Calculated properties

Calculations on Ca2Mg3Ir (P6_3/mmc, no. 194) with PET-OMat-S (machine-learned potential) yield a G_VRH of 19.72 GPa, a VRH Young's modulus of 51.53 GPa, a single-crystal elastic constant C11 of 57.03 GPa, a single-crystal elastic constant C12 of 31.92 GPa, a single-crystal elastic constant C13 of 33.22 GPa and a single-crystal elastic constant C33 of 102.0 GPa.
With PET-OMat-S (machine-learned potential), we obtain for MnRh2Al3 (P4/mmm, no. 123) a G_VRH of 86.96 GPa, a VRH Young's modulus of 218.9 GPa, a single-crystal elastic constant C11 of 275.5 GPa, a single-crystal elastic constant C12 of 115.8 GPa, a single-crystal elastic constant C13 of 109.6 GPa and a single-crystal elastic constant C33 of 177.0 GPa.
With PET-MAD-S 1.6 (machine-learned potential), we obtain for HfZr2TiN4 (C2/m) a G_VRH of 134.2 GPa, a VRH Young's modulus of 333.6 GPa, a Poisson's ratio νH in the Hill approximation of 0.243, a longitudinal acoustic velocity (polycrystalline average) of 6.840 km/s, a vt (polycrystal) of 3.984 km/s and a Debye temperature from elastic constants of 584.4 K.
Calculations on Ta2MoZn2 (P4/mbm) with PET-OMAD-S (machine-learned potential) yield a G_VRH of 73.94 GPa, a VRH Young's modulus of 197.4 GPa, a single-crystal elastic constant C11 of 251.7 GPa, a single-crystal elastic constant C12 of 185.9 GPa, a single-crystal elastic constant C13 of 161.7 GPa and a single-crystal elastic constant C33 of 268.5 GPa.
With rigid-ion Morse (force field), we obtain for Ca2ZnO3 (Cmc2_1, no. 36) a G_VRH of 24.52 GPa, a VRH Young's modulus of 67.91 GPa, a Poisson's ratio νH in the Hill approximation of 0.385, a longitudinal acoustic velocity (polycrystalline average) of 6.019 km/s, a vt (polycrystal) of 2.602 km/s and a Debye temperature from elastic constants of 356.5 K.
Calculations on Zr3TiGe2 (Fmm2, no. 42) with MACE-MPA-0 (machine-learned potential) yield a G_VRH of 67.50 GPa, a VRH Young's modulus of 168.7 GPa, a maximum zone-centre phonon frequency ω_max of the modelled cell of 201.4 cm⁻¹, an energy relative to the composition-weighted average of Zr2Ge and Ti2Ge in their I4/mcm forms of 33.68 meV atom⁻¹, a Poisson's ratio νH in the Hill approximation of 0.250 and a longitudinal acoustic velocity (polycrystalline average) of 5.483 km/s.
Calculations on Hf3ZrCl8 (Cm, no. 8) with MACE-MPA-0+D3(BJ) (machine-learned potential) (remark: doubtful: it relaxed to a cell whose proportions differ from the given one's by over 8%) yield a G_VRH of 19.25 GPa, a VRH Young's modulus of 49.88 GPa, a maximum zone-centre phonon frequency ω_max of the modelled cell of 284.1 cm⁻¹, an energy relative to the composition-weighted average of ZrCl2 and HfCl2 in their Fmm2 forms of -2.956 meV atom⁻¹ and a Poisson's ratio νH in the Hill approximation of 0.296.
Calculations on Nb2RuAl3 (P6_3/mmc, no. 194) with MACE-MPA-0 (machine-learned potential) yield a G_VRH of 70.77 GPa, a VRH Young's modulus of 182.1 GPa, a single-crystal elastic constant C11 of 229.0 GPa, a single-crystal elastic constant C12 of 88.73 GPa, a single-crystal elastic constant C13 of 102.2 GPa and a single-crystal elastic constant C33 of 238.9 GPa.
With MACE-MPA-0 (machine-learned potential), we obtain for BaSr2CaSb2O (I4mm, no. 107) a G_VRH of 21.92 GPa, a VRH Young's modulus of 54.39 GPa, a single-crystal elastic constant C11 of 72.31 GPa, a single-crystal elastic constant C12 of 21.83 GPa, a single-crystal elastic constant C13 of 20.21 GPa and a single-crystal elastic constant C33 of 50.19 GPa.
Calculations on Ba2SrAu3Zn6Ga3 (Fmm2, no. 42) with MACE-MPA-0 (machine-learned potential) yield a G_VRH of 17.90 GPa, a VRH Young's modulus of 47.79 GPa, a maximum zone-centre phonon frequency ω_max of the modelled cell of 151.3 cm⁻¹, a Poisson's ratio νH in the Hill approximation of 0.335, a longitudinal acoustic velocity (polycrystalline average) of 3.076 km/s and a vt (polycrystal) of 1.534 km/s.
With PET-OMat-S (machine-learned potential), we obtain for MoW3Co2Ni8Cu2 (I4/mmm, no. 139) a G_VRH of 56.22 GPa, a VRH Young's modulus of 155.7 GPa, a maximum zone-centre phonon frequency ω_max of the modelled cell of 244.3 cm⁻¹, an energy relative to the composition-weighted average of W2CoNi4Cu and Mo2CoNi4Cu in their P4/mmm forms of 3.069 meV atom⁻¹, a Poisson's ratio νH in the Hill approximation of 0.385 and a longitudinal acoustic velocity (polycrystalline average) of 5.065 km/s.
With PET-OMAD-S (machine-learned potential), we obtain for CuAsSe2 (Pna2_1, no. 33) (remark: doubtful: it relaxed to a cell whose proportions differ from the given one's by over 8%) a G_VRH of 14.99 GPa, a VRH Young's modulus of 40.11 GPa, a Poisson's ratio νH in the Hill approximation of 0.338, a longitudinal acoustic velocity (polycrystalline average) of 3.303 km/s, a vt (polycrystal) of 1.633 km/s and a Debye temperature from elastic constants of 195.1 K.
With MACE-MPA-0 (machine-learned potential), we obtain for TaTiW4Re8 (Amm2) a G_VRH of 105.4 GPa, a VRH Young's modulus of 286.2 GPa, a maximum zone-centre phonon frequency ω_max of the modelled cell of 267.3 cm⁻¹, an energy relative to the composition-weighted average of TiW2Re4 and TaW2Re4 in their I4mm forms of -2.205 meV atom⁻¹, a Poisson's ratio νH in the Hill approximation of 0.358 and a longitudinal acoustic velocity (polycrystalline average) of 5.037 km/s.
Calculations on Rb2Na2Cd2TeSe3 (Pm, no. 6) with r2SCAN yield a G_VRH of 5.60 GPa, a VRH Young's modulus of 15.17 GPa, an energy relative to the composition-weighted average of RbNaCdTe2 and RbNaCdSe2 in their P2/m forms of 5.005 meV atom⁻¹, a Poisson's ratio νH in the Hill approximation of 0.354, a longitudinal acoustic velocity (polycrystalline average) of 2.430 km/s and a vt (polycrystal) of 1.156 km/s.
Calculations on Cs2AlH3F2 (Amm2, no. 38) with LDA yield a G_VRH of 18.54 GPa, a VRH Young's modulus of 45.78 GPa, a Poisson's ratio νH in the Hill approximation of 0.235, a longitudinal acoustic velocity (polycrystalline average) of 3.751 km/s, a vt (polycrystal) of 2.209 km/s and a Debye temperature from elastic constants of 276.9 K.
With PET-MAD-S 1.6 (machine-learned potential), we obtain for Sr2In3GaS8 (P222, no. 16) a G_VRH of 20.23 GPa, a VRH Young's modulus of 51.03 GPa, a maximum zone-centre phonon frequency ω_max of the modelled cell of 363.0 cm⁻¹, an energy relative to the composition-weighted average of SrIn2S4 and SrGa2S4 in their I422 forms of 7.117 meV atom⁻¹, a Poisson's ratio νH in the Hill approximation of 0.261 and a longitudinal acoustic velocity (polycrystalline average) of 4.000 km/s.